Computed values

Compound & Space group & Method & Result \\
\hline
ZrVP & Pnma & r²SCAN & nearest neighbours (V–P) 2.44 Å; nearest neighbours (Zr–P) 2.67 Å \\
monoclinic Ti$_4$Ag$_2$O$_9$ & No. 12 & r²SCAN & nearest neighbours (Ti–O) 1.72 Å; nearest neighbours (Ag–O) 2.28 Å \\
hexagonal GaYO$_3$ & No. 185 & r²SCAN & nearest neighbours (Ga–O) 1.88 Å; nearest neighbours (Y–O) 2.26 Å \\
orthorhombic Ti$_3$MgN$_4$ & No. 65 & r²SCAN & nearest neighbours (Ti–N) 2.09 Å; nearest neighbours (Mg–N) 2.14 Å \\
MnMoN2 & P63/mmc & r²SCAN & nearest neighbours (Mo–N) 2.12 Å; nearest neighbours (Mn–N) 2.20 Å \\
tetragonal Mo$_2$VO$_6$ & No. 136 & r2SCAN+U & nearest neighbours (V–O) 1.90 Å; nearest neighbours (Mo–O) 1.98 Å \\
C6H6Cl2KNO3S & P21/c & r2SCAN+rVV10 & nearest neighbours (N–Cl) 1.76 Å; nearest neighbours (K–O) 2.66 Å \\
orthorhombic Cu$_6$Y$_2$Ba$_4$O$_{13}$ & No. 47 & r²SCAN & nearest neighbours (Cu–O) 1.77 Å; nearest neighbours (Y–O) 2.38 Å; nearest neighbours (Ba–O) 2.71 Å \\
monoclinic Ti$_2$Hf$_2$C$_3$ & No. 12 & r²SCAN & nearest neighbours (Ti–C) 2.12 Å; nearest neighbours (Hf–C) 2.26 Å \\
cubic W$_2$ZrO$_8$ & No. 198 & r²SCAN & nearest neighbours (W–O) 1.71 Å; nearest neighbours (Zr–O) 2.05 Å \\
PuVBr6 & C2/m & r2SCAN+U+rVV10 & nearest neighbours (V–Br) 2.59 Å; nearest neighbours (Pu–Br) 2.77 Å \\
monoclinic TaTi$_3$O$_8$ & No. 3 & r²SCAN & nearest neighbours (Ti–O) 1.86 Å; nearest neighbours (Ta–O) 1.92 Å \\
Ti(SeO3)2 & P21/c & r²SCAN & nearest neighbours (Se–O) 1.69 Å; nearest neighbours (Ti–O) 1.92 Å \\
Pu2NBr3 & C2/m & r2SCAN+rVV10 & nearest neighbours (Pu–N) 2.28 Å; nearest neighbours (Pu–Br) 2.96 Å \\
triclinic V$_6$Cu$_2$O$_{15}$ & No. 2 & r²SCAN & nearest neighbours (V–O) 1.62 Å; nearest neighbours (Cu–O) 1.83 Å \\
hexagonal Ni$_{12}$Y$_2$P$_7$ & No. 174 & r²SCAN & nearest neighbours (Ni–P) 2.13 Å; nearest neighbours (Y–P) 2.85 Å \\
cubic ZnCd$_7$Te$_8$ & No. 216 & r2SCAN+rVV10 & nearest neighbours (Zn–Te) 2.68 Å; nearest neighbours (Cd–Te) 2.80 Å \\
triclinic AlBa$_2$S$_4$ & No. 2 & r2SCAN+rVV10 & nearest neighbours (S–S) 2.10 Å; nearest neighbours (Al–S) 2.20 Å; nearest neighbours (Ba–S) 3.11 Å \\
hexagonal In$_2$CaP$_2$ & No. 194 & r²SCAN & nearest neighbours (In–P) 2.62 Å; nearest neighbours (Ca–P) 2.95 Å \\
tetragonal SnGdO & No. 129 & r²SCAN & nearest neighbours (Gd–O) 2.27 Å; nearest neighbours (Sn–Sn) 3.07 Å \\
orthorhombic GeS & Pnma & r2SCAN+rVV10 & nearest neighbours (Ge–S) 2.42 Å \\
Zr5Ga2C3 & R-3m & r²SCAN & nearest neighbours (Zr–C) 2.26 Å; nearest neighbours (Zr–Ga) 2.97 Å \\
cubic NiSr$_2$O$_4$ & No. 227 & r²SCAN & nearest neighbours (Ni–O) 1.85 Å; nearest neighbours (Sr–O) 2.50 Å \\
Tl2ZrSeS2 & P21/m & r2SCAN+rVV10 & nearest neighbours (Zr–S) 2.56 Å; nearest neighbours (Zr–Se) 2.63 Å; nearest neighbours (Tl–Se) 3.06 Å \\
CaPb3Br8 & R-3m & r2SCAN+rVV10 & nearest neighbours (Ca–Br) 2.91 Å; nearest neighbours (Pb–Br) 3.03 Å \\
rhombohedral Sr$_6$CaSnB$_6$O$_{18}$ & No. 148 & r²SCAN & nearest neighbours (B–O) 1.36 Å; nearest neighbours (Sn–O) 2.05 Å; nearest neighbours (Ca–O) 2.36 Å; nearest neighbours (Sr–O) 2.50 Å \\
orthorhombic InLi$_3$Sb$_2$ & No. 72 & r²SCAN & nearest neighbours (Li–Sb) 2.83 Å; nearest neighbours (Li–In) 2.89 Å \\
monoclinic Ti$_2$BaO$_5$ & No. 5 & r²SCAN & nearest neighbours (Ti–O) 1.72 Å; nearest neighbours (Ba–O) 2.68 Å \\
triclinic AgSbI & No. 2 & r2SCAN+rVV10 & nearest neighbours (Ag–Sb) 2.77 Å; nearest neighbours (Ag–I) 2.80 Å \\
monoclinic Al$_{14}$Ca$_{11}$O$_{32}$ & No. 5 & r²SCAN & nearest neighbours (Al–O) 1.70 Å; nearest neighbours (Ca–O) 2.26 Å \\
tetragonal NbHf$_4$C$_4$ & No. 87 & r²SCAN & nearest neighbours (Hf–C) 2.20 Å; nearest neighbours (Nb–C) 2.25 Å \\
Mn3(PO4)2 & P21/c & r2SCAN+U & nearest neighbours (P–O) 1.54 Å; nearest neighbours (Mn–O) 2.10 Å \\